## Sc3SnB (scandium tin boride) [Pm-3m]
r²SCAN+rVV10 results
total magnetic moment per atom: 0.0 μB per atom

## hafnium dichloride [R-3m]
HSE06+D3 results
ΔHf: -1.8 eV atom⁻¹

## B2SeS2 [I4_1md]
r²SCAN+rVV10 results
volume: 16 Å3/atom

## Na4Mg3Sb2O10 [C2]
r2SCAN results
ρ_calc: 4.25 g cm⁻³
cohesive energy Ec: 4.45 eV atom⁻¹

## EuGaSiH [P3m1]
r2SCAN results
ρ_calc: 6.00 g cm⁻³
energy above the convex hull of competing phases: -5 meV atom⁻¹
cohesive energy Ec: 3.56 eV atom⁻¹
electronic density of states at the Fermi level N(EF): 0.07 per eV per atom

## LiMg2F5 (lithium magnesium fluoride) [Pmn2_1]
r2SCAN results
calculated band gap: 8.2 eV

## LaAlSi2 [P-3m1]
r2SCAN results
ρ_calc: 4.24 g cm⁻³
energy above the convex hull of competing phases: -5 meV atom⁻¹
cohesive energy Ec: 4.78 eV atom⁻¹
electronic density of states at the Fermi level N(EF): 0.29 per eV per atom

## Ca2BiI (calcium bismuth iodide) [P6_3/mmc]
HSE06 results
calculated band gap: 1.6 eV

## +1%-strained H2N–Si(O)–O–Si–OH dimer surface
PBE results
ionization energy EI: 4.40 eV

## MoGeSi [P4/nmm]
r2SCAN results
total magnetic moment per atom: 0.0 μB per atom

## La-Ru compound LaRu2 [P6_3/mmc], (10-10)-oriented surface
PBE results
surface energy γ: 1.4 J/m^2

## potassium cadmium trichloride [Pnma]
r²SCAN+rVV10 results
ρ_calc: 3.42 g cm⁻³
energy above the convex hull of competing phases: -29 meV atom⁻¹
cohesive energy Ec: 3.06 eV atom⁻¹
expt.: density 3.33 g/cm³ (E24)

## CeCo2As2 [I4/mmm]
r2SCAN results
ρ_calc: 8.17 g cm⁻³
energy above the convex hull of competing phases: 41 meV atom⁻¹
cohesive energy Ec: 4.58 eV atom⁻¹
electronic density of states at the Fermi level N(EF): 0.62 per eV per atom

## SiO2: α-quartz with 1 Al and 1 H added, and 2 O and 1 Si removed, in charge state +2, structure 9ba693
PBEsol results
energy relative to the initial configuration: -2.12 eV

## BaMg2(SO4)3 [R-3c], (10-14) surface
r2SCAN results
surface energy γ: 0.4 J/m^2

## (211) CsCl-type LaTl surface
PBE results
vacuum work function: 3.0 eV

## LuNiB4 (lutetium nickel boride) [Cmmm]
r2SCAN results
ΔHf: -0.6 eV atom⁻¹

## CsCaP (cesium calcium phosphide) [P4/nmm]
r²SCAN+rVV10 results
volume: 34 Å3/atom

## K6Gd4O9 [P2/m]
r2SCAN results
calculated Eg^dir: 0.93 eV

## Mn-Bi compound MnBi2 [I4/mcm]
r2SCAN results
ΔHf: 0.1 eV atom⁻¹

## HfIr2Pt [P-3m1]
r2SCAN results
ρ_calc: 20.33 g cm⁻³
energy above the convex hull of competing phases: 1 meV atom⁻¹
cohesive energy Ec: 7.53 eV atom⁻¹
electronic density of states at the Fermi level N(EF): 0.41 per eV per atom

## Ca-Au compound CaAu [Pnma]
PBE results
volume: 26 Å3/atom

## iridium on BO2-terminated BaZrO3 strained by −2% with titanium incorporated at the dielectric surface
PBEsol results
EOT of the interfacial dead layer: 0.455 Å of SiO₂
interfacial separation energy: 3.43 J/m^2

## NiThTe (nickel thorium telluride) [P-3m1], (0001)-oriented surface, nonmagnetic calculation
r²SCAN+rVV10 results
surface energy γ: 0.2 J/m^2